Calculated properties

GeO₄Si(110) (I4₁md), 6.5 Å film | SCAN | CBM depth below vacuum: 5.38 eV
bismuth(III) oxybromide, 2D form | rSCAN | CBM depth below vacuum: 4.82 eV